With r²SCAN, we obtain for NiSi (MnP-type), (111) twin boundary, Ru on Ni site (one solute atom per 1.14 nm²) (remark: not checked against measurements; the cut leaves faces that lie above the crystal's plain ones) a Rice-Wang change in the work of separation per solute atom (negative if embrittling) (solute left where the cleavage finds it) of 0.92 eV, a change in the work of separation per area (solute left where the cleavage finds it) of 0.13 J/m² and a free-surface segregation energy from a substitutional site in bulk NiSi (negative if bound) (solute left where the cleavage finds it) of 0.59 eV. Calculations on Mo at an interstitial site (Mo_{i}) in 2H-WS2 with DD-RSH-CAM (remark: a lower state may be missing; this method missed its lab check on levels) yield a zero phonon line (electron capture at charge +2) of 1.16 eV, a relaxation energy (electron capture at charge +2) of 0.07 eV, an emission peak if radiative (electron capture at charge +2) of 1.08 eV and an emission width at 300 K (electron capture at charge +2) of 0.14 eV. With rev-vdW-DF2 on r²SCAN+rVV10 geometries, we obtain for single H2S on free-standing 1L 1H-MoS2 (one molecule) with a one-ring hole of three Mo and three S columns (dissociated and chemisorbed) (remark: one such state, which may not be the lowest) a size of the largest atomic moment that opposes the main one (in its PAW sphere) of 1.17 μB and a size of the largest atomic moment (in its PAW sphere) of 1.17 μB. Calculations on the etch step (*O)Si(OH)3 + H2O(g) → *OH + Si(OH)4(g) (H2O breaking the last Si-O back bond; once the site has reacted with 2 H2O) on amorphous SiO2 with 1.4 free OH per nm² (at the Si that starts bonded to O at 1.62, O at 1.63, O at 1.63 and O at 1.64 Å, whose 1.64 Å bond breaks, 1.45 nm² cell) with r²SCAN+rVV10 (remark: not checked against measurements; one patch of a glass that a learned potential made; one site of one small amorphous model; the surface is metastable, as it has a lower form) yield an adsorption energy before reaction (negative if bound) of -1.36 eV, a reaction energy (from the separated reactants to the separated products) of 0.83 eV, a reaction energy (from the separated reactants to the separated products, at the best site found) of 0.76 eV, a reaction energy (from the separated reactants to the adsorbed products, before desorption) of -0.34 eV and a desorption energy of the gaseous product of 1.17 eV. Calculations on one impact of a neutral 25 eV Kr atom on clean (110) surface of tungsten (incident along the normal, aimed at a point 0.1 Å from the highest W atom, on a line that passes 0.10 Å from W at the top and 1.48 Å from W 2.1 Å below the top, slab at 0 K, depths below the host's highest atom, negative above it) with r²SCAN molecular dynamics (remark: one trajectory, not a mean) yield a distance from the projectile to its nearest atom (at 1.3 fs) of 4.40 Å, a distance from the projectile to its nearest atom (at 9.8 fs) of 3.75 Å, a distance from the projectile to its nearest atom (at 18.4 fs) of 3.10 Å, a distance from the projectile to its nearest atom (at 27 fs) of 2.45 Å, a distance from the projectile to its nearest atom (at 36.2 fs) of 1.83 Å and a distance from the projectile to its nearest atom (at 42.6 fs) of 1.66 Å. With binary-encounter-Bethe (BEB) theory on G0W0 levels//ωB97X-D3(BJ), we obtain for gaseous IrI (name: iridium monoiodide) (remark: not checked against measurements) an electron-impact ionization rate coefficient (Maxwellian electrons, kT = 2 eV) of 1e-15 m³/s, an electron-impact ionization rate coefficient (Maxwellian electrons, kT = 3 eV) of 6.3e-15 m³/s, an electron-impact ionization rate coefficient (Maxwellian electrons, kT = 5 eV) of 3.1e-14 m³/s and an electron-impact ionization rate coefficient (Maxwellian electrons, kT = 10 eV) of 1.2e-13 m³/s. Calculations on a surface Al atom (bonded to 3 N and F; 1.8 Å below the adsorbate-free surface's top heavy atom) beside reacted SiH2Cl2 (split into ClH2Si (on Al and F) and Cl (on Al)) on AlN(0001) surface with three F atoms per four surface Al atoms (coverage 1.00 per nm²) with r²SCAN+rVV10 (remark: the slab has an unscreened polarization field; other products may be lower) yield a shortest bond length Al-N of 1.87 Å, a longest bond length Al-N of 1.91 Å and a bond length Al-F of 1.92 Å. With optB88-vdW//rev-vdW-DF2, we obtain for the reaction SiF3CH3* → SiF2CH3* + F* on Co/Si-terminated CoSi2(110) (remark: the same calculation in rev-vdW-DF2 missed its lab check) an activation barrier from the adsorbed reactant of 1.08 eV and an energy of the transition state relative to the gas-phase reactant of 0.69 eV. Calculations on lanthanum interstitial in amorphous Zn2SiO4 (charge +3, Fermi level at mid-gap, mean over cells' lowest sites) with PBEsol on r²SCAN geometries (remark: not checked against measurements; a learned potential made the glass) yield a solution energy (against bulk La) of -6.83 eV and a solution energy (against a free La atom) of -11.57 eV. With r²SCAN+rVV10, we obtain for hydroxylated bixbyite In2O3(111) (3.4 bridging OH per nm²) with adsorbed ClF3 (coverage 0.56 per nm², reacted: split into OFCl (with O from the surface, unbound) and 2 × F (on In), 2 Cl-F bonds opened) (remark: not checked against measurements; other products may be lower) a reactive adsorption energy from the gas (negative if exothermic) of -3.05 eV. Calculations on Pd substituting for W in amorphous W4N (mean over sites) with RPBE on r²SCAN geometries (remark: not checked against measurements; a learned potential made the glass; sites were chosen for an easy hop of the host's atom) yield a barrier to hop into a neighbouring W vacancy of 0.45 eV. With LC-ωPBE + transition-state theory with a kT/h prefactor, we obtain for near-interface V_O for SiO2 on the polar c-plane faces of 4H-SiC (3.1 Å into the amorphous SiO2 from interface 1, the Si face, (0001), of 4H-SiC against SiO2, total charge 0, reaction: Si-Si + a free H atom → Si• + H-Si, or a bridge of H) (remark: one path at one site in one model; the reactants have a lower arrangement; not checked against measurements) a log10 of the zero-point-corrected forward rate per second (at 125 °C) of -2.4 and a log10 of the zero-point-corrected forward rate per second (at 400 °C) of 4.1. With HSE06, we obtain for N substituting for O, with H added, near the a-SiO2/a-InGaZnO4 interface (1.3 Å into the amorphous InGaZnO4 from interface 1) (remark: one site in one model; the passivant doesn't stay bonded at the defect; its depth differs with its charge) a net spin moment (charge state +1) of 1 μB and a largest Hirshfeld spin of one atom, on N (charge state +1) of 0.81 μB. With PBEsol on HSE06 geometries, we obtain for Hf on Al's site next to Si on Al's site in α-Al2O3 (space group R-3c) (charge +1, spin 1/2, about C3 symmetry, nucleus: Si with 3 O at 1.68 Å, part of the defect and with the most spin) (remark: this charge is never the stable one) a net spin on the atom (in its Voronoi cell) of 0.387 electrons. Calculations on the reaction Fe(HCOO)* + HCOOH(g) → Fe(HCOO)2* + H* (on O) at a top Fe atom (originally bonded to 5 O) on α-Fe2O3 (01-12), clean surface (1.35 nm² cell) with ωB97M-V//r²SCAN+rVV10 (remark: not checked against measurements; a state may be metastable) yield a reaction energy of the ligand's uptake of -1.85 eV. With r²SCAN on r²SCAN+rVV10 geometries, we obtain for an O atom (in C3CoNO4; bonded to N) of reacted Co(CO)3(NO) (split into C2CoNO3 (on Ir) and CO (on Ir and O)) on Ir(111) slab with a p(2×2) array of O adatoms in threefold fcc positions (¼ monolayer) (coverage 0.98 per nm²) (remark: other products may be lower) a Bader charge of O (ground state) of -0.44 e, a Bader charge of O (with the core hole, counting its charge) of -0.45 e and an adsorbate's gain of Bader electrons with the core hole (which overstates the charge transfer) of 0.94. With ωB97M-V/SMD//B3LYP-D4, we obtain for the reaction of Sn(OH)F2–OSn(OH)3 (model compound for SnO2) with HF and the H3O⁺ ion that cleaves the Sn–O linkage in water (3 further explicit waters, etchant at 1 mol/L, its parts already together, a path on which the metal first binds the new group) (remark: this method missed its lab check; the metal has fewer neighbors than in many solids, so may react far more easily than its film; the metal may hold too few waters; ωB97M-V's barriers on metals are below measured ones; forms with a further bridge, which can be much lower, were left out) a Gibbs energy barrier at 25 °C (largest rise from the reactants or any minimum reached first) of 66.5 kJ/mol and a log10 of the Eyring rate per bond in s⁻¹ (25 °C, 1 mol/L of preassociated etchant) of 1.1. With r²SCAN on HSE06 geometries, we obtain for the Au–Se complex (Au_{Si}–Se_{Si}) in diamond cubic Si (space group Fd-3m, #227) (charge +1, spin 1, about C3v symmetry, nucleus: Si with 4 Si at 2.35 to 2.36 Å, 7.71 Å from the atom with the most spin, mean of 6 alike) (remark: the ground state is unsure; the isotropic part lacks core polarization) an isotropic ²⁹Si hyperfine coupling a of -4.61 MHz and an axial ²⁹Si hyperfine coupling b (A∥ = a + 2b) of -1.13 MHz. With r²SCAN+rVV10, we obtain for a single Mn adatom on clean InP(110) (remark: this method missed its lab check on barriers; the adatom is metastable, as it's lower once it enters or rearranges the surface; it may sink or react before it hops) a hopping diffusion barrier in the second easiest direction of 1.123 eV. With r²SCAN on r²SCAN+rVV10 geometries, we obtain for 2H-MoTe2 (P63/mmc) with Re on 3.12% of the Mo sites (4.1×10²⁰ cm⁻³) (bulk layered crystal, periodic array of neutral dopants, at the undoped r2SCAN+rVV10 lattice, site symmetry mm2, no spin-orbit coupling) (remark: not checked against measurements; another form is close in energy, and other methods may prefer it; one dopant per cell can't show mixed charge states) a number of free carriers per dopant in the host's bands of 0.00. With PBEsol, we obtain for Hf diffusion along the Σ3 (111)[1-10] symmetric tilt grain boundary in fcc Cu (remark: the same calculation in r2SCAN missed its lab check) a segregation energy from its most stable site in bulk Cu (negative if bound) of 0.05 eV. With PBEsol ΔSCF on r²SCAN+rVV10 geometries, we obtain for a surface Zn atom (bonded to 4 O, and to O of the adsorbate; 1.1 Å below the adsorbate-free surface's top heavy atom; one of 2 alike) beside the adsorbed product of the step OH* + EtOH → OEt* + H2O on hydroxylated wurtzite ZnO(0001) surface with 5.6 OH per nm² in bridge sites (coverage 0.92 per nm²) (remark: the slab has an unscreened polarization field; the slab's own field lowers the top's lines by roughly 0.2 eV against the substrate's; the product may have lower forms) a core-level Zn 2p3/2 binding-energy shift (relative to the substrate's own line) of 0.30 eV. Calculations on a freestanding (101)-oriented ZrO2 thin film 8 cation layers thick, cut from the ferroelectric orthorhombic Pca2_1 phase (polar axis c, with 3 H2O taken up on each face and 1 × (H⁺ taken off on the positive face and H⁺ added on the negative face) per 37 Å² cell) with r²SCAN on r²SCAN+rVV10 geometries (remark: not checked against measurements; the bare film is only metastable) yield an energy change from the bare film (per cell, taking up H2O, negative if favorable) of -9.502 eV. With harmonic transition-state theory on optB88-vdW//rev-vdW-DF2, we obtain for the reaction CH3C(CH)C(CH2)CH3* → CH3C(CH)C(CH)CH3* + H* on Al/Ru-terminated RuAl(110) (remark: the same calculation in rev-vdW-DF2 missed its lab check on barriers) a log10 of the forward rate constant in s⁻¹ (200 °C) of 8.9, a log10 of the forward rate constant in s⁻¹ (300 °C) of 9.6, a log10 of the forward rate constant in s⁻¹ (400 °C) of 10.1 and a log10 of the backward rate constant in s⁻¹ (300 °C, per site at unit coverages) of 5.6. Calculations on the reaction TiF4(g) + 1/2 H2(g) + NH3(g) → TiN(s) + 4 HF(g) with optB88-vdW//rev-vdW-DF2 (remark: this method missed its lab check, putting depositions too far uphill) yield an electronic reaction energy of 2.89 eV, a reaction free energy with each gas at 1 bar (200 °C) of 2.02 eV, a reaction free energy with each gas at 1 bar (300 °C) of 1.85 eV and a reaction free energy with each gas at 1 bar (400 °C) of 1.67 eV. Calculations on interstitial B in V2N (space group P-31m) (under 1 bar each of B2H6 and H2, if no compound forms) with PBEsol on rescaled r²SCAN geometries (remark: not checked against measurements; the lowest interstitial has a host atom off its site, which may take a high barrier to reach; in the undisturbed crystal it would dissolve less, bind to vacancies more strongly and perhaps move faster; beyond the dilute limit, so only a formal value) yield a log10 of the solubility in B atoms per host atom (400 °C) of 0.6 and a log10 of the solubility in B atoms per host atom (800 °C) of 2.2. With B2GP-PLYP-D3(BJ)//ωB97X-D3(BJ), we obtain for the gas-phase dissociative electron attachment e⁻ + GeF(hmds) → Ge(hmds) + F⁻ (hmds: bis(trimethylsilyl)amido) (remark: not checked against measurements) a thermochemical threshold energy at 0 K of 2.18 eV. Calculations on (Ga, Cl) co-doped anatase TiO2 (1 Ga_Ti + 1 Cl_O in 8 f.u.) (lowest arrangement found, stress-free, space group P1, the ideal anatase cell's axes a ≤ b) with r²SCAN+rVV10 (remark: this method missed its lab check) yield a soft-mode share of the ionic permittivity along c of 0.10. Calculations on the band of the bend of OH bonded to two Zn (the lower in wavenumber of 2 such; one mode per cell) at the reacting site before the step O-H* + O-ZnEt* → (O)2Zn* + C2H6 (earlier: ZnEt2 binds at O-H and loses Et as C2H6) on a-InGaZnO4 (6.9 OH/nm²) (1.2 nm² cell) with r²SCAN+rVV10 (remark: not checked against measurements; one small patch, and a learned potential made the glass; less sure, as it couples to atoms that were held) yield an infrared intensity (per cell, field normal to the surface) of 0.0 km/mol. Calculations on an O atom (bonded to 4 Zn; 3.79 Å from the defect) at interstitial H (charge +1; as a hydroxyl; nearest metals Zn at 2.3 Å, Zn at 2.4 Å, Zn at 2.8 Å, Zn at 2.8 Å and Zn at 2.8 Å) in a-In-Zn-O (cation ratio In:Zn = 1:5) with r²SCAN (remark: such values missed their lab check; a learned potential made the glass) yield a quadrupole coupling C_Q of ¹⁷O of 1.92 MHz and a field-gradient asymmetry η of 0.48. With rev-vdW-DF2, we obtain for the elementary step SiCl4* → SiCl3* + Cl* on the Si termination of tetragonal WSi2(112) at 2.4 nm⁻² O precoverage (1.24 nm² cell) (remark: this method missed its lab check on clean surfaces' barriers; the layer rearranges into a lower form than its reference; the layer has a lower arrangement that the search missed; counts from the reactant's rearranged layer; the top may be too high, as its layer is in a higher form than the reactant's) an activation barrier from the adsorbed reactant of 0.87 eV. With rev-vdW-DF2, we obtain for the reaction RhCp(CO)2* → RhCp(CO)* + CO* on Rh(100) a Rh-C distance in the transition state (breaking bond) of 2.53 Å, a magnitude of the transition state's imaginary frequency (rigid slab) of 198 cm-1, a net Bader charge on the adsorbate in the transition state of -0.64 e and a zero-point correction to the forward barrier of -0.02 eV.